Computed values

compound, space group, system, functional, remark, result
Zn3Sb2, C2/m, -, r²SCAN+rVV10, -, calculated electronic band gap 0.00 eV
Li2CuCo2O6, "C2/m, No. 12", -, r²SCAN+U, -, cell volume per atom 9.0 Å3/atom
YNi9Zn2, "P4/mbm, No. 127", -, r²SCAN, -, cell volume per atom 12.4 Å3/atom
La3Pd2Cu3, "Cmcm, No. 63", (021) face, r²SCAN, -, surface energy γ 1.04 J/m^2
Sc6Mg2C, "Fm-3m, No. 225", -, r²SCAN+rVV10, -, cell volume per atom 21.8 Å3/atom
Ag2BeGeSe4, "I-4, No. 82", -, r²SCAN, -, cell volume per atom 23.0 Å3/atom
Cu2ZnSiSe2S2, C2, -, HSE, -, calculated direct band gap 2.46 eV; calculated Eg^SOC 2.43 eV
AcN2, C2/c, (10-1) surface, r²SCAN, -, adsorption energy of intact H2 (r²SCAN) -0.15 eV
SrMgFe2Ti2(PO4)6, "R3, No. 146", (0001) face, r²SCAN+U, perhaps lowered by a distortion, surface energy γ 0.81 J/m^2
Ti3Co2Ga3, "P-62m, No. 189", -, r²SCAN, -, largest local moment 0.90 Bohr magnetons; saturation magnetization 0.00 T; absolute DOS spin polarization at EF 0.00 %; energy change from FM to the most stable non-FM ordering -31 meV per magnetic atom
FeCoP, "Pnma, No. 62", -, r²SCAN, -, largest local moment 2.15 Bohr magnetons; saturation magnetization 0.78 T; absolute DOS spin polarization at EF 42 %; energy change from FM to the most stable non-FM ordering 33 meV per magnetic atom
Hf2GeSb3, "P-4m2, No. 115", (001) face, RPBE, "on (001), nearest to Sb", "Ea(O2(g) dissociative adsorption, RPBE) 0.02 eV"
ZrSI, "Pmmn, No. 59", "scheme: MBD-FI, parts: layers", HSE06 without dispersion (on r²SCAN+rVV10's structures), -, "E_exf (HSE06, no dispersion) -1.9 meV Å⁻²"
Sr3Ta4O12F2, "R-3m, No. 166", -, r²SCAN, -, mass density 6.86 g/cm³; decomposition energy ΔEd (compound minus competing phases) 23 meV per atom; cohesion energy 6.89 eV atom⁻¹
BaCaVO(PO4)2, "P21/c, No. 14", -, r²SCAN+U, the magnetic order is undecided, largest local moment 0.72 Bohr magnetons; saturation magnetization 0.06 T; energy change from FM to the most stable non-FM ordering 0.0 meV per magnetic atom
TaW, "Cmmm, No. 65", fluorine in an interstitial position, r²SCAN, -, F binding energy (one added atom) -0.50 eV; volume occupied by a single inserted F atom 11.2 Å3; net cell magnetic moment change ΔM for one added F atom 0.00 Bohr magnetons